{"formula": "clean (100) surface of TiN", "case": "reaction PhNMe2 → C8H10N* + H* (by C-H scission, with the H going to the surface's N; PhNMe2 = N,N-dimethylaniline), 1.16 nm² cell, gas at 10 Pa", "xc": "transition-state theory on optB88-vdW//r²SCAN+rVV10", "remark": "r2SCAN+rVV10 missed its lab check on sticking probabilities; the product can fall back, so it assumes a further step that takes 1 s; with estimated vibrations", "log10 of net reaction events per site per second at 150 °C, disregarding competing reactions": -14.3, "log10 of net reaction events per site per second at 250 °C, disregarding competing reactions": -13.3, "log10 of net reaction events per site per second at 350 °C, disregarding competing reactions": -13.6, "log10 of net reaction events per site per second at 450 °C, disregarding competing reactions": -13.7}
{"formula": "an isolated pair of neutral S and As atoms", "case": "lowest electronic state found, spin-unrestricted", "xc": "scalar-relativistic r²SCAN", "spin-squared expectation value ⟨S²⟩ at 1.8 Å": 0.76, "spin-squared expectation value ⟨S²⟩ at 2 Å": 0.76}
{"formula": "CH3NC(CH3)O* + O* → CH3C(O)NCH2* + OH* step on the (111) surface of Ir", "xc": "rev-vdW-DF2", "remark": "this method missed its lab check", "barrier height from the separately adsorbed reactants [eV]": 1.52}
{"formula": "MgSiO3 in the amorphous state", "case": "reaction Si-O + H2O → Si-OH + H-O of one molecule with one Si-O bond, at one 1.62 Å bond picked as typical, with the attacked Si bonded to 4 O, and the leaving O to 1 Si and 2 Mg at angles of 98° and 130° to the bond", "xc": "rev-vdW-DF2 on r²SCAN+rVV10 geometries", "remark": "barely checked against measurements; a learned potential made the glass; other bonds change too; probably about 0.2 eV too low, to judge by coupled cluster on molecules; the search is unsure in glasses with a metal; the attacked bond doesn't fully break", "reaction barrier measured from the free molecule and the empty glass [eV]": 1.82}
{"formula": "Ta-decorated Σ9 (221)[1-10] symmetric tilt grain boundary in fcc Cu", "case": "substituting for Cu, 1.3 solute atoms per nm²", "xc": "LAK + Landauer transport", "remark": "the same calculation in r2SCAN missed its lab check on pure metals' clean boundaries; may not be converged", "added area-specific resistance vs. the undoped boundary [fΩ m²]": 0.217, "AR [fΩ m²]": 0.472, "mean electron reflection probability [%]": 34.9, "Landauer–Büttiker conductance per unit area [×10¹⁵ S/m²]": 0.7402}
{"formula": "BN", "sg": "F-43m", "case": "nitrogen antisite on the boron site (NB), charge 0, atom: N with 3 B at 1.46 Å, 2.3 Å from the defect", "xc": "r²SCAN ΔSCF", "remark": "such values missed their lab check", "N 1s core-electron binding energy shift (ΔCEBE) relative to the pristine lattice [eV]": -2.66, "N 1s BE shift due to initial-state effects, relative to the perfect lattice [eV]": -2.81, "final-state contribution to the N 1s core-level shift relative to the perfect crystal [eV]": 0.15}
{"formula": "one Ca atom on free-standing monolayer h-BN with a six-atom hole (one ring) whose 6 rim atoms each carry one H", "case": "where it lands", "xc": "r²SCAN+rVV10", "remark": "this method missed its lab check", "d_⊥ from the sheet mid-plane [angstrom]": 2.62}
{"formula": "the reaction NH3* → NH2* + H* on Mo(110) precovered with 5.3 Cl per nm²", "case": "1.12 nm² cell", "xc": "RPBE//rev-vdW-DF2", "remark": "not checked against measurements", "reaction energy at infinite separation of the adsorbed species [eV]": -0.42}
{"formula": "(0001) surface of β-Si3N4 terminated by NH2 (6.0 nm⁻²) and NH (6.0 nm⁻²)", "case": "etch step (*N)HfF3 + HF(g) → *NH + HfF4(g) (HF breaking the last Hf-N back bond; once the site has reacted with 2 HF; Hf in place of the reacting Si atom; the site also has a dative bond to *NH2), 1.50 nm² cell", "xc": "rev-vdW-DF2//r²SCAN+rVV10", "remark": "not checked against measurements", "relative energy of the separated products (separated reactants = 0) [eV]": 0.33}
{"formula": "α-quartz SiO2", "case": "rhenium dopant on a silicon site (ReSi), net spin 2 μB at charge +1 and 1 μB at charge 0", "xc": "DFT (r2SCAN)", "remark": "this method missed its lab check", "donor level (+1/0) above E_v [eV]": 3.08, "donor level (+1/0) below E_c [eV]": 3.52}
{"formula": "GeCl2(PH3) → GeCl2 + PH3 (gas phase)", "xc": "r²SCAN-D4//ωB97X-D3(BJ)", "remark": "not checked against measurements", "D_0 [eV]": 0.45}
{"formula": "Al/Ir-terminated IrAl(110) with one Ir atom 0.3 Å below the surface replaced by Zr", "xc": "BEEF-vdW on rescaled rev-vdW-DF2 geometries", "remark": "the same calculation in rev-vdW-DF2 missed its lab check on pure metals", "Zr-for-Ir substitution energy vs. solid zirconium and iridium [eV]": 0.32, "energy change on moving the impurity to this site from an equivalent site 4.4 Å below the surface [eV]": -1.87}
{"formula": "gas-phase dissociative ionization e⁻ + SiH2(NHtBu) → SiH(NHtBu)⁺ + H + 2 e⁻", "xc": "CCSD(T)//ωB97X-D3(BJ)", "remark": "not checked against measurements", "thermochemical threshold E_th(0 K) [eV]": 10.09}
{"formula": "formation of CoO(CO)2(NO) and N2 from Co(CO)2(NO) and N2O by gas-phase O-atom transfer", "xc": "PBE0-D3(BJ) on a saddle from the learned potential OrbMol-v2", "remark": "not checked against measurements; DFT didn't confirm this saddle; spin-contaminated", "singlet TS electronic energy with respect to the isolated reactants [kJ mol⁻¹]": 175.5, "transition-state electronic energy relative to the separated reactants (triplet path, step 2 of 2) [kJ/mol]": 108.0}
{"formula": "InGaZnO4 (amorphous, low density, 5.53 g/cm³)", "case": "O atom (bonded to 2 In and 2 Zn; 2.95 Å from the defect) at an O vacancy holding one H (charge -1; as H on metal; the missing O was bonded to 1 In and 2 Ga; nearest metals Ga at 1.6 Å, In at 2.3 Å, Ga at 2.6 Å, Zn at 3.5 Å and Ga at 3.5 Å)", "xc": "HSE06 on r²SCAN geometries", "remark": "such values missed their lab check; a learned potential made the glass; metals trap two of the electrons, and in HSE06 such forms are almost never as stable as charge +1; includes a lasting rearrangement of the glass", "NQCC C_Q for ¹⁷O [MHz]": -4.39}
{"formula": "m-ZrO2(-111), clean before modification, with 10.5 O nm⁻² converted to 2 F each", "case": "reaction O(surface) + 2 HF(g) → 2 F(surface) + H2O(g), 1.33 nm² cell", "xc": "HSE06//r²SCAN+rVV10", "remark": "not checked against measurements; a rebuilt layer, which a real surface needn't reach", "cumulative average reaction energy up to this coverage, starting from zero [eV]": -1.43, "ΔE_r averaged over the coverage interval starting at 6.8 nm⁻² and ending at this coverage [eV]": -1.07}
{"formula": "the reaction Rh(CH2CHCH2)(CO)* → Rh(CO)* + CH2CHCH2* on Al/Rh-terminated RhAl(110)", "xc": "harmonic transition-state theory on optB88-vdW//rev-vdW-DF2", "remark": "the same calculation in rev-vdW-DF2 missed its lab check on barriers; close to its periodic image, so may depend on the cell's size", "log10(k_1/s⁻¹), forward step, T = 200 °C": 1.7, "log10(k_1/s⁻¹), forward step, T = 300 °C": 3.6, "log10(k_1/s⁻¹), forward step, T = 400 °C": 4.9, "300 °C reverse rate constant per site at unit coverages, log10(k/s⁻¹)": 7.3}
{"formula": "monoclinic (P21/c) HfO2", "case": "clamped to the polar phase's (111) plane at +3% biaxial strain, in its own lowest orientation", "xc": "r²SCAN+rVV10", "ρ [g/cm3]": 10.407, "effective IR-active phonon frequency [1/cm]": 335}
{"formula": "gaseous GeHMe⁻", "case": "doublet, anion of: hydrido(methyl)germanium", "xc": "ωB97X-D3(BJ)", "distance from central Ge to ligand H [angstrom]": 1.622, "internuclear separation R(Ge–C) [angstrom]": 2.058, "θ(C–Ge–H) [degrees]": 94}
{"formula": "gas-phase dissociative electron attachment e⁻ + ZrCp2Me2 → ZrCpMe2⁻ + Cp", "xc": "r²SCAN-D4//ωB97X-D3(BJ)", "remark": "not checked against measurements; a ground state's spin is unsure", "thermochemical threshold E_th(0 K) [eV]": 3.87}
{"formula": "Si_Al substitutional defect at the 180° DW on (21-30) in wz-AlN", "case": "an IDB* with a kink every 2½ cells, whose step moves those kinks, at +2% biaxial strain across the polar axis, charge +1, one defect per 82 Å² of wall", "xc": "r²SCAN+rVV10", "remark": "not checked against measurements; uncorrected for its images' field, which can attract the wall", "barrier to the wall stepping through the defect in the more favourable direction [eV]": 1.414, "barrier to the wall stepping through the defect in the less favorable direction [eV]": 1.415, "largest overall uphill energy for the domain wall to get past the defect, easier of the two directions [eV]": 1.440, "overall barrier to wall passage through the defect, higher-barrier direction [eV]": 1.499}
{"formula": "isolated neutral Mg–Ba atom pair", "case": "lowest electronic state found, relative to the separate atoms", "xc": "scalar-relativistic PBE0", "remark": "not checked against measurements", "interaction energy ΔE_int at 1.1 Å [eV]": 89.52, "interaction energy ΔE_int at 1.2 Å [eV]": 65.51, "interaction energy ΔE_int at 1.3 Å [eV]": 48.01, "interaction energy ΔE_int at 1.4 Å [eV]": 34.92, "interaction energy ΔE_int at 1.5 Å [eV]": 25.35, "interaction energy ΔE_int at 1.6 Å [eV]": 18.45}
{"formula": "B3 AlP", "case": "carbon interstitial (C_i)", "xc": "r²SCAN with HSE06 band edges", "remark": "a lower state may be missing; a charge may not be stable", "highest stable defect charge state [e]": 2, "lowest thermodynamically stable charge state [e]": -2}
{"formula": "gaseous MoCp(NO)", "case": "name: (cyclopentadienyl)(nitrosyl)molybdenum", "xc": "binary-encounter-Bethe (BEB) theory on Hartree-Fock orbitals with an ωB97M-V threshold", "remark": "not checked against measurements; its ionization threshold is unsure; Hartree-Fock's electronic state may differ from DFT's; a ground state's spin is unsure; spin-contaminated", "Maxwellian EII rate coefficient at kT_e = 2 eV [m³/s]": 9.6e-16, "Maxwellian EII rate coefficient at kT_e = 3 eV [m³/s]": 5.4e-15, "Maxwellian EII rate coefficient at kT_e = 5 eV [m³/s]": 2.8e-14, "Maxwellian EII rate coefficient at kT_e = 10 eV [m³/s]": 1.3e-13}
{"formula": "the reaction Me-amd* + O* → CH3NC(CH3)NCH2* + OH* on Ru(10-15)", "case": "Me-amd: N,N'-dimethylacetamidinate", "xc": "optB88-vdW//rev-vdW-DF2", "remark": "not checked against measurements", "reaction energy at infinite separation of the adsorbed species [eV]": 0.27}
{"formula": "corundum (Al2O3)", "case": "gallium dopant on an aluminum site (GaAl), charge -1, spin 1/2, about C3 symmetry, nucleus: O with 3 Al at 1.80 to 1.91 Å and 1 Ga at 2.00 Å, 2.0 Å from the atom with the most spin, mean of 3 alike", "xc": "r²SCAN on HSE06 geometries", "remark": "this charge is never the stable one; in a test radical the isotropic part was over 25% off the all-electron value", "Fermi contact hyperfine coupling a_iso of ¹⁷O [MHz]": -167, "¹⁷O anisotropic HFCC A_aniso (A∥ = A_iso + 2A_aniso) [MHz]": -16.2}
{"formula": "rutile SnO2", "sg": "P42/mnm", "case": "phosphorus dopant on a tin site (PSn)", "xc": "hybrid DFT (HSE06)", "closest phosphorus–oxygen distance, charge state +1 [angstrom]": 1.77, "off-centre displacement of the P atom at charge +1 [angstrom]": 0.00}
{"formula": "an O vacancy with added N near the interface of amorphous Al2O3 on amorphous InGa3Zn2O8", "case": "0.8 Å into the amorphous InGa3Zn2O8 from interface 2", "xc": "DFT (r2SCAN)", "remark": "one site in one model; a lower structure may be missing; not checked against measurements", "E_reaction (passivation, N2 reservoir) at E_F = E_midgap of amorphous InGa3Zn2O8, negative for exothermic [eV]": 2.92, "passivation reaction energy at the midgap Fermi level of amorphous InGa3Zn2O8, NH3 consumed and 3/2 H2 formed (negative if exothermic) [eV]": 3.91}
{"formula": "2H-AlN", "case": "zinc interstitial (Zn_i), neutral, 1e20 defects/cm³, 300 K, relaxation-time approximation", "xc": "PBEsol (partly with r²SCAN force constants) + T-matrix and Boltzmann transport", "remark": "the same calculation in r2SCAN missed its lab check", "cut-off frequency below which phonon modes account for 50% of the lattice heat conduction [THz]": 4.1, "phonon mean free path (MFP) at which cumulative κ reaches 50% of the total [nm]": 100}
{"formula": "bare (110) face of tungsten", "case": "reaction [CH3S]* + HfCp(NMe2)3 → NMe2* + [CH3S]Hf(C5H5)(NMe2)2 (HfCp(NMe2)3 = (cyclopentadienyl)tris(dimethylamido)hafnium) at a full inhibitor layer of methanethiol (bound by MeSH → CH3S* + ½ H2; 8.1 per nm²), less one molecule per cell,, 1.48 nm² cell, gas at 10 Pa", "xc": "transition-state theory on r²SCAN+rVV10", "remark": "not checked against measurements; from a constrained structure, not a true saddle; the reference layer relaxed to a lower form; with estimated vibrations", "log10(ν / s⁻¹) of the reaction out of the adsorbed state at 250 °C": 8.2, "log10 of the rate constant from the adsorbed state in s⁻¹ at 250 °C": -40.7}
{"formula": "interstitial Cl in amorphous In-Ga-Zn-O with an In:Ga:Zn atomic ratio of 1:3:6", "case": "at a site where it rests at charge -1 as a chloride ion, with Cl bonded to Zn at 2.28 Å, Zn at 2.34 Å, Fermi level at the conduction band minimum, against ½Cl2", "xc": "DFT (r2SCAN)", "remark": "a learned potential made the glass; not checked against measurements; one site in one model", "formation energy at charge -1 [eV]": -1.01}
{"formula": "4H-SiC", "case": "carbon-carbon pair (C_i–C_Si), 4H polytype, charge +1, Cs symmetry, local vibrational mode: the 2nd highest of 7", "xc": "DFT (r2SCAN)", "change in harmonic wavenumber when both of the defect's carbon-12 atoms are replaced by carbon-13 [1/cm]": -23.8}